First-principles data

## ordered HfS0.2Se1.8 in Cm, sheet, 1-layer slab
HSE06+D3(BJ) results
ionization potential: 6.19 eV

## (100)-oriented Na2PdSe2 surface in Cmc21, 3.7 Å thick
optB88-vdW results
ionization potential: 4.22 eV

## (001)-oriented O3OsSr surface in C2/m, 16.4 Å thick
LDA results
ionization potential: 4.03 eV

## (100)-oriented AgBiSTe surface in P4/nmm, 9.4 Å thick
r²SCAN+SOC results
ionization potential: 5.35 eV

## (11-20)-oriented CsSb2TlZn2 surface in P-3m1, 4.5 Å thick
r2SCAN results
ionization potential: 4.03 eV

## InAlAsSb in P3m1, (11-20) surface, 10.8 Å film
LDA results
ionization potential: 5.04 eV

## (100)-oriented BaLaNO surface in Pca21, 11.1 Å thick
HSE06 results
ionization potential: 2.40 eV

## (001)-oriented orthorhombic AgCl2Cs surface, 5.5 Å thick
HSE06 results
ionization potential: 6.44 eV